First-principles data

Compound & Symmetry & Case & Method & Remark & Result \\
\hline
pair of neutral N and Cr atoms in vacuum & - & lowest-lying state found, rV(r)/(Z_1Z_2) in atomic units & scalar-relativistic r²SCAN & not checked against measurements & Coulomb screening factor for atoms 1.4 Å apart -0.00176 \\
F interstitial in an amorphous In-Ga mixed oxide (In:Ga = 3:1 by moles of metal) & - & fluoride site at q = -1, F–In bond lengths 2.12 and 2.21 Å, Fermi level at the CBM, referenced to ½F2 & HISS & a learned potential made the glass; not checked against measurements; one site in one model & formation energy in charge state -1 -3.53 eV \\
the reaction Si2Cl6* → SiCl2SiCl3* + Cl* on Si-terminated PtSi(011) (axes b < a < c) & - & - & RPBE//rev-vdW-DF2 & - & transition-state energy relative to the gas-phase reactant 1.19 eV \\
AlPdLu & P-62m & - & r²SCAN + spin-orbit coupling & not checked against measurements; the lattice has imaginary phonons at 295 K in one or more functionals & ballistic conductance per unit area across the (0001) plane 0.735 ×10¹⁵ S/m²; ballistic conductance per unit area across the (10-10) plane 0.432 ×10¹⁵ S/m²; ballistic conductance per unit area across the (11-20) plane 0.439 ×10¹⁵ S/m²; ballistic conductance per unit area across the (10-11) plane 0.731 ×10¹⁵ S/m²; average Sharvin conductance per unit area over all plane orientations 0.601 ×10¹⁵ S/m² \\
a 6-atom Ni cluster on Cu(111) & - & unreacted with the surface & RPBE & the same calculation in r2SCAN+rVV10 missed its lab check; the program warned about an electronic state & energy of the heaped or upright form less the flat-lying form 0.41 eV \\
TaN & P-6m2 & free-standing 1.78 nm thick (10-10) film, 14 atomic layers, unlike faces with the top one Ta-terminated & DFT (r2SCAN) & - & electronic density of states at the Fermi energy, N(EF) 0.259 states/(eV atom) \\
Au & Fm-3m & unsupported 1.17-nm-thick nanosheet with (110) faces, made, 8 monolayers, 300 K, transport along [001] & DFT (r2SCAN) & not checked against measurements & ballistic conductance normalised to width 11.0 G₀/nm; ballistic Landauer conductance per cross-sectional area G/A 0.728 ×10¹⁵ S/m²; (G_bal/A)/(G_bal/A)_bulk 0.840; ratio of electrical conductivity to that of the bulk for a common constant relaxation time 0.705 \\
amorphous In-Ga-Zn oxide (In:Ga:Zn = 1:1:2) & - & In atom (neighbours O at 2.07, 2.09, 2.10 and 2.18 Å; nearest metal Zn at 3.00 Å; 2.02 Å from the defect) at an O vacancy (charge +1; the missing O was bonded to 1 In, 1 Ga and 1 Zn; nearest metals Ga at 1.6 Å, In at 2.0 Å, Zn at 2.4 Å, Zn at 3.2 Å and Zn at 3.3 Å) & HSE06 on r²SCAN geometries & a learned potential made the glass; this form is never the stable one in HSE06 & s-orbital spin population in the atom's PAW sphere 0.025 electrons; p spin population ρp inside the atom's PAW sphere 0.022 electrons; d-orbital spin population in the atom's PAW sphere 0.012 electrons \\
aqueous reaction HF + [Si(OH)(BH3)(SiH3)2]⁻ → [SiF(OH)(BH3)(SiH3)]⁻ + SiH4 & - & in pure water, 1 M undissociated molecules, continuum solvation only & LC-ωPBE-D3(BJ)/SMD//B3LYP-D4 & ωB97M-V favors borates' fluorination far too much, to judge by measurements; the continuum hydrates HF too weakly; continuum solvation is poor at so high a charge & reaction free energy at 25 °C -133.9 kJ mol⁻¹ \\
alpha-quartz SiO2 & P3221 & Y_{Si} center, charge +1, spin 1, about C1 symmetry, nucleus: O with 1 Si at 1.66 Å, with the most spin & PBEsol on HSE06 geometries & a lower, rearranged state exists & ¹⁷O Fermi contact term -16.5 MHz; anisotropic ¹⁷O hyperfine coupling constant b (A∥ = a + 2b) -51.7 MHz; ¹⁷O nuclear quadrupole coupling e²Qq/h -11.3 MHz; atomic spin population (Voronoi partitioning) 0.919 electrons \\
a-InGaZnO4 & - & Ga atom (neighbours O at 1.85, 1.85 and 1.86 Å; H at 1.63 Å; nearest metal Zn at 3.17 Å; 1.63 Å from the defect) at an O vacancy holding one H (charge +1; as H on metal; the missing O was bonded to 2 Ga and 1 Zn; nearest metals Ga at 1.8 Å, Zn at 2.0 Å, Ga at 2.8 Å, Zn at 3.2 Å and In at 3.3 Å) & HSE06 on r²SCAN geometries & such values missed their lab check; a learned potential made the glass & ⁷¹Ga quadrupolar coupling constant C_Q -5.6 MHz; η (EFG) 0.70 \\
monoclinic P21/c ZrO2 with Si replacing 6.25% of the cations, the Si filling neighbouring cation planes one after another, normal to the polar phase's c axis & - & σ = 0, Zr30Si2O64 supercell & DFT (LDA) & not checked against measurements; the monoclinic phase is strongly distorted & shortest lattice parameter of the pseudocubic cell 5.068 Å; intermediate pseudocubic lattice parameter 5.130 Å; max(apc, bpc, cpc) 5.300 Å \\
ZrSiO4 & I41/amd & Ga_{Zr} center, atoms exchanged with reservoirs of the pure elements & r²SCAN with HSE06 band edges & not checked against measurements & defect formation energy E^f for a mid-gap Fermi level 7.09 eV; ground-state defect charge for EF − EV = Eg/2 -1 e \\
aqueous conversion of [Ni(C3H4N2)(OH)(H2O)4]⁺ (octahedral, triplet, ligand bound by 1 ring N, protonated at ring N) to [Ni(C3H4N2)(OH)(H2O)3]⁺ (square pyramidal, triplet, ligand bound by 1 ring N, protonated at ring N) & - & balanced by liquid water; ligand, in any protonation state: imidazole & ωB97M-V/SMD//B3LYP-D4 with no outer waters & not checked against measurements & ΔG⦵ at 25 °C 3.8 kJ mol⁻¹ \\
gaseous Ni(OAc)2 & - & - & ωB97M(2)//PBE0-D3(BJ) & a ground state's spin is unsure & broken-symmetry (BS) singlet energy referenced to the triplet -27.5 kJ mol⁻¹ \\
process RuO2Br(g) + e⁻ → RuO2(g) + Br⁺(g) + 2e⁻ & - & - & PBE0-D3(BJ)//ωB97X-D3(BJ) & not checked against measurements & minimum energy thermochemically required for the reaction at 0 K 14.62 eV \\
the gas-phase ion-pair formation e⁻ + Ni(CO)2(OH2) → Ni(CO)2⁻ + H2O⁺ + e⁻ & - & - & B2GP-PLYP-D3(BJ)//ωB97X-D3(BJ) & not checked against measurements; the double hybrid and the other functionals disagree; spin-contaminated & minimum energy thermochemically required for the reaction at 0 K 14.56 eV \\
W5Si3 & I4/mcm & off-center substitutional N at the Si site, Si 4a site & PBEsol + defect scattering theory & not checked against measurements; spin-orbit coupling would change it & direction-averaged residual resistivity per atomic percent in the dilute limit 52.5 μΩ cm per at.% \\
an isolated pair of neutral Sc and La atoms & - & lowest electronic state found, head-on collision, by centre-of-mass energy & scalar-relativistic MP2 & not checked against measurements & distance of closest approach r0 at E = 1 eV 1.986 Å; distance of closest approach r0 at E = 3 eV 1.880 Å; distance of closest approach r0 at E = 10 eV 1.684 Å; distance of closest approach r0 at E = 100 eV 1.129 Å; distance of closest approach r0 at E = 300 eV 0.865 Å; distance of closest approach r0 at E = 1000 eV 0.610 Å \\
Pd2B & Pnnm & single-crystalline, (001) top surface, in-plane current with I ⟂ [100], specularity parameter p = 0 at all surfaces & r²SCAN + a Boltzmann size-effect model & not checked against measurements; its bulk resistivity comes from a calculation that missed its lab check & electrical resistivity at T = 295 K for a square cross-section interconnect line with 5 nm width 23.9 μΩ-cm; electrical resistivity at T = 295 K for a square cross-section interconnect line with 10 nm width 16.0 μΩ-cm; electrical resistivity at T = 295 K for a square cross-section interconnect line with 20 nm width 11.9 μΩ-cm \\
regular Si-O bond near the interface of SiO2 on the polar faces of GaN & - & 1.3 Å into the amorphous SiO2 from interface 1, the Ga face, (0001), of GaN against SiO2, total charge 0, reaction: Si-O + H2O → Si-OH + H-O & r²SCAN+rVV10 & one path at one site in one model; an end point may not be fully relaxed; more than one step, with one saddle converged; the products have a lower arrangement; not checked against measurements & Ea,rev 2.03 eV \\
the (30-37)[1-210] symmetric tilt grain boundary in hcp Ru & - & - & DFT (r2SCAN) & not checked against measurements & W_sep 5.28 J/m^2 \\
the gas-phase ligand exchange CuCl + AlI3 → CuI + AlClI2 & - & - & CCSD(T)//ωB97X-D3(BJ) & not checked against measurements & ΔHr(T = 298 K) -50.6 kJ mol⁻¹ \\
surface reaction cyclo[CH(SiH2)CHCHCHCH](ads) → cyclo[CH(SiH)CHCHCHCH](ads) + H(ads) on ScSi(010) with Sc/Si termination (cell with c < a < b) & - & - & harmonic transition-state theory on RPBE//rev-vdW-DF2 & the program warned about an electronic state & log10(kf/s⁻¹) at 200 °C 5.9; log10(kf/s⁻¹) at 300 °C 7.2; log10(kf/s⁻¹) at 400 °C 8.1; log10 of the reverse reaction rate per site in s⁻¹ at unit coverages and 300 °C 7.5 \\
gas-phase dissociation C6H5F → C6H4F (SMILES Fc1[c]cccc1) + H & - & parent molecule: fluorobenzene & ωB97M-V//ωB97X-D3(BJ) & not checked against measurements & dissociation energy at 0 K 4.94 eV \\
alpha-Al2O3 & R-3c & C on Al's site next to Ca on Al's site, charge -2, C1 symmetry, atom: the defect's C, with 2 O, 1 Al and 1 Ca as neighbours & DFT (r2SCAN) & - & largest eigenvalue of the on-site force-constant matrix (all other atoms held fixed) 47.1 eV/Å²; middle eigenvalue of the on-site force-constant matrix with all other atoms held fixed 30.3 eV/Å²; on-site force constant along the softest direction (all other atoms fixed) 15.7 eV/Å² \\
the gas-phase dissociative electron attachment e⁻ + BH3(OH2) → BH2(OH2)⁻ (as loosely held pieces) + H & - & - & PBE0-D3(BJ)//ωB97X-D3(BJ) & not checked against measurements & minimum energy thermochemically required for the reaction at 0 K 0.90 eV \\
the second transition state in the aqueous oxidation of the Si-H bond of Si(OSiH3)3-H (a cluster model of silicon's native oxide) by HO2⁻ & - & 3 further explicit waters, etchant at 1 mol/L, multistep oxidation; at this point: H-O forms, Si-H breaks, O-O breaks and H transfer & ωB97M-V/SMD//B3LYP-D4 & probably too high, as this functional overestimates saddles with a long O-O bond & WBI(Si–H_leaving) 0.49; partial charge on the central Si from IAO population analysis 1.71 e; q_IAO(leaving H) -0.17 e \\
freestanding HfO2 membrane with (-111) faces and 5 cation layers, derived from the monoclinic P21/c polymorph & - & surface loading of 3 NH3 for every 44 Å² of each face & r²SCAN on r²SCAN+rVV10 geometries & not checked against measurements & E_surf (mean of both faces, relative to the crystal and free NH3 at 0 K) 0.2 J/m^2; ΔE vs. bulk m-phase (P21/c) and free NH3 at 0 K 67.0 meV per cation; average adsorption energy E_ads per NH3 molecule, referenced to the clean slab (negative if favourable) -0.921 eV \\
bond scission of adsorbed CCOH that gives CCO* and H* on iridium (211) & - & - & optB88-vdW//rev-vdW-DF2 & not checked against measurements & energy of reaction with all species adsorbed separately -0.14 eV \\
wurtzite AlN & P63mc & interstitial Ru & DFT (r2SCAN) & the spin is unsure; a lower state may be missing & number of unpaired electrons (q = +3) 1; number of unpaired electrons (q = +2) 0.0; number of unpaired electrons (q = +1) 1; number of unpaired electrons (q = 0) 2; number of unpaired electrons (q = -1) 1; number of unpaired electrons (q = -2) 0.0 \\
Cl at the coincidence interface of Ir(111) with Si-terminated 3C-SiC(111) & - & substituting on the most compressed Ir site, one solute atom per 0.77 nm², matched at 4:3 surface cells, rotated by 30°, SiC strained by 1.9% and 1.9% & DFT (r2SCAN) & not checked against measurements; an idealized interface, with no sites tried inside the SiC & impurity segregation energy with respect to the substitutional position in bulk Ir (negative = attractive) -0.17 eV \\